Simulation summary

Crystal & Symmetry & System & Method & Remark & Result \\
\hline
In2O3 (Ia-3) with Sb on 1.56% of the In sites (4.8×10²⁰ cm⁻³) & - & periodic array of neutral dopants, site beside 6 O, at the undoped r2SCAN lattice, no spin-orbit coupling & r2SCAN meta-GGA & not checked against measurements & free-electron-to-donor ratio n/ND 2 \\
zinc-blende SiGe & F-43m & Cr on Si's site, an ordered alloy, charge 0, spin 1, about Td symmetry, nucleus: Ge with 3 Si at 2.39 Å and 1 Cr at 2.48 Å, 2.48 Å from the atom with the most spin, mean of 4 alike & r2SCAN on HSE06 geometries & may be spin-contaminated & atomic spin population (Voronoi partitioning) -0.155 electrons \\
P-vacancy defect near the interface of a pseudomorphically strained In₀.₅Ga₀.₅P epilayer on GaAs(001) & - & z = 6.3 Å into In₀.₅Ga₀.₅P, with z = 0 at interface 1, site surrounded by 2 Ga and 2 In nearest neighbours & HSE06 hybrid DFT & one site in one model; one charge is only metastable; this method missed its lab check & (-1/-2) charge transition level above the VBM of GaAs 1.35 eV; trap depth below the GaAs conduction band edge, -1/-2 transition -0.10 eV; (-1/-2) charge transition level above the VBM of In₀.₅Ga₀.₅P 1.70 eV; trap depth below the In₀.₅Ga₀.₅P conduction band edge, -1/-2 transition 0.06 eV \\
tetragonal P42/nmc ZrO₂ co-doped with Y on 3.12% of cation sites and Cl on 1.56% of anion sites & - & relaxed lattice parameters and positions (zero stress), one Zr₃₁YO₆₃Cl SQS, no configurational averaging & r2SCAN+rVV10 & not checked against measurements; the tetragonal cell is distorted, and is tetragonal only on average; the cell is held, and may deform if free & mean electronic dielectric constant 5.05 \\
SiO₂ (amorphous, 4.1 surface OH per nm²) & - & surface O atom (bonded to H and Si, and to Al of the adsorbate; donating an H bond to O; 0.9 Å below the adsorbate-free surface's top heavy atom) beside the adsorbed product of the step O-H* + AlMe2(OiPr) → O-AlMe(OiPr)* + CH4, surface coverage 0.69 nm⁻² & r2SCAN ΔSCF on r2SCAN+rVV10 geometries & its lab check passed, but had no case like this; one small patch, and a learned potential made the glass; the surface is metastable, as it has a lower form; the product may have lower forms & O 1s binding energy (referenced to the vacuum level of the adsorbate-free surface, calibrated to one measured line) 539.75 eV; O 1s core-level shift with respect to the substrate line 1.54 eV; initial-state contribution to the O 1s core-level shift relative to the substrate peak 1.24 eV; final-state component of the O 1s CLS (referenced to the substrate line) 0.30 eV \\
amorphous Y2Si2O7 & - & one Ne atom, at one cell's lowest site, centred 2.5 Å from the nearest atom of the undisturbed glass, closest contact Ne to O 2.56 Å & rev-vdW-DF2 on r2SCAN+rVV10 geometries & not checked against measurements; a learned potential made the glass & solution energy (relative to the free gas, negative if bound) 0.19 eV \\
H/W(110) at a coverage of 4.7 atoms/nm² & - & recoil ejection of WH from the surface, outward-normal kick to the whole WH group incl. shared ligands, 10 W-W, 1 W-H and 2 H-W bonds to the surface, W 1.11 Å below the highest atom, 0.85 nm² cell, 0 K & RPBE on r2SCAN geometries & the same calculation in r2SCAN missed its lab check on differences between elements' cohesive energies & neutral WH removal energy at frozen geometry 9.75 eV \\
Si & - & Cl–As complex (Clᵢ–As_Si), M_tot = 0 μ_B at q = +2, M_tot = 1 μ_B at q = +1 & r2SCAN meta-GGA & one charge is never the lowest (negative U); the pair isn't bound at some charges; such values missed their lab check & relaxation energy in charge state +2, from the equilibrium geometry of charge state +1 0.21 eV; S (q = +2, from the q = +1 geometry) 8.5; effective harmonic phonon energy of the q = +2 potential energy curve in the +2/+1 configuration coordinate diagram 25 meV; relaxation energy in charge state +1, from the equilibrium geometry of charge state +2 0.12 eV; S (q = +1, from the q = +2 geometry) 6.5; effective harmonic phonon energy of the q = +1 potential energy curve in the +2/+1 configuration coordinate diagram 19 meV \\